Calculated properties

1. Mo (space group Im-3m), adsorbed atomic N on the (110) surface, unreconstructed, with the step along [1-11], on the vicinal (5 4 -1) surface with terraces 11.5 Å wide, one N per 8.1 Å of step, with N at the step, bonded to 1 Mo of the step's edge and 2 Mo of the terrace: PBEsol (remark: not checked against measurements; on a coarse k-mesh; may be a saddle) energy above its best site at the step 0.16 eV
2. otherwise H-terminated Si(001)-2×1, band of the rock of SiH3 bonded to Ge (2 modes per cell) at the reacting site after the step SiH4(g) → SiH3* + H* (at the two atoms of one dimer (bare Si and bare Ge)), cell area 2.4 nm²: rev-vdW-DF2 (remark: the product may have lower forms) harmonic wavenumber (intensity-weighted mean) 489 cm-1
3. SiO2(101) (α-cristobalite, single SiOH: 4.9 nm⁻²), surface O atom (bonded to Si, and to Hf of the adsorbate; 0.3 Å below the adsorbate-free surface's top heavy atom) beside the adsorbed product of the step O-HfCl(OH)2* + H2O → O-Hf(OH)3* + HCl (earlier: HfCl4 binds at O-H and loses Cl as HCl, then H2O replaces the grafted group's Cl with OH, releasing HCl (twice)), surface concentration Γ = 0.61 nm⁻²: r²SCAN+rVV10 (remark: the product may have lower forms) bond length O-Si 1.61 Å, bond length O-Hf (to the adsorbate) 1.94 Å
4. S1 Zn1 (space group F-43m), intrinsic SF on (111), biaxially stretched by 2% in the plane, recurring with a period of 52 Å: TASK on r²SCAN geometries (remark: not checked against measurements; a shift away from the gap comes only from the repetition) calculated band gap narrowing -0.017 eV, valence band edge relative to the perfect crystal's -0.006 eV, conduction band edge relative to the perfect crystal's 0.012 eV
5. complex between the products HfF3I and HF of the gas-phase HfF4 + HI protolysis, spin multiplicity 1: ωB97M-V//ωB97X-D3(BJ) (remark: not checked against measurements) enthalpy at 298 K relative to the separated reactants 0.9 kJ/mol
6. perovskite polymorph of CaTiO3, (001) film at +3% biaxial strain, space group Pmn21, pseudocubic axes a ≤ b: r²SCAN+rVV10 (remark: not checked against measurements) lattice constant a 3.923 Å, lattice constant b 3.923 Å, lattice constant c 3.741 Å, volume per formula unit 57.57 Å³, mean bond angle at the anions that join octahedra 153.9 degrees
7. free-standing (110) slab of polar orthorhombic (Pca21) HfO2 with 6 cation layers, polar axis [001], no adsorbates: LDA on r²SCAN+rVV10 geometries (remark: not checked against measurements) surface energy (mean of both faces) 1.9 J/m2, energy relative to the bulk monoclinic (P21/c) phase 753.0 meV per cation, energy of the crystal that it was cut from relative to the bulk monoclinic (P21/c) phase 48.6 meV per cation, magnitude of the difference between its faces' vacuum levels 0.00 eV
8. the gas-phase dissociative electron attachment e⁻ + GaBr3(CO) → GaBr3⁻ + CO: PBE0-D3(BJ)//ωB97X-D3(BJ) (remark: not checked against measurements) thermochemical threshold energy at 0 K -1.75 eV
9. In-Zn-O in the amorphous phase (In:Zn at. ratio 1:5), In atom (neighbours O at 2.09, 2.09, 2.10, 2.19 and 2.51 Å; nearest metal Zn at 3.16 Å; 4.92 Å from the defect) at an O vacancy (charge +1; the missing O was bonded to 2 In and 2 Zn; nearest metals In at 2.0 Å, Zn at 2.1 Å, In at 2.5 Å, Zn at 2.6 Å and Zn at 3.4 Å): HSE06 on r²SCAN geometries (remark: not checked against measurements; a learned potential made the glass; it may ionize in a larger cell; this method's Ga and In couplings were 30 to 70% too small in two measured radicals; the isotropic part lacks core polarization; this form is never the stable one in HSE06) isotropic ¹¹⁵In hyperfine coupling 76.3 MHz, principal ¹¹⁵In hyperfine value (smallest in size) 75.3 MHz, principal ¹¹⁵In hyperfine value (middle in size) 75.4 MHz, principal ¹¹⁵In hyperfine value (largest in size) 78.2 MHz
10. wurtzite BeO (space group P63mc), interstitial H, charge +1, no free-carrier scattering, 1e20 defects/cm³: PBEsol (partly with r²SCAN force constants) + T-matrix and Boltzmann transport (remark: the same calculation in r2SCAN missed its lab check on dopants that give free carriers; the defect's scattering is probably a little low; rough, as an atom is too loosely held to be harmonic) mean phonon-defect scattering rate (3 THz) 200 ns⁻¹, mean phonon-defect scattering rate (4 THz) 370 ns⁻¹, mean phonon-defect scattering rate (6 THz) 58 ns⁻¹, mean phonon-defect scattering rate (8 THz) 40 ns⁻¹, mean phonon-defect scattering rate (12 THz) 84 ns⁻¹, mean phonon-defect scattering rate (16 THz) 130 ns⁻¹
11. H at an O vacancy site in amorphous In Zn oxide with In and Zn in the atomic ratio 1:3, averaged over 10 sites with neighbourhood 1 In + 3 Zn: HSE06 (remark: a learned potential made the glass; not checked against measurements; leaves out levels buried in the valence band; some of its traps are shallow in r2SCAN, and may ionise in a larger cell) filled Kohn-Sham defect level relative to the conduction band minimum (charge -1) -0.55 eV
12. amorphous oxide with a metal composition of In:Ga:Zn = 3:1:2, 14 O atoms (those within 4 Å of the defect) at interstitial H (charge -1; as H on metal; nearest metals In at 1.8 Å, In at 2.0 Å, In at 2.8 Å, In at 3.0 Å and In at 3.4 Å): r2SCAN (remark: not checked against measurements; a learned potential made the glass; usually not the lowest form at this charge; includes a lasting rearrangement of the glass; without the cell's charged background, about 0.2 eV higher per unit of positive charge) mean initial-state O 1s binding-energy shift (relative to the same atoms without the defect) -0.11 eV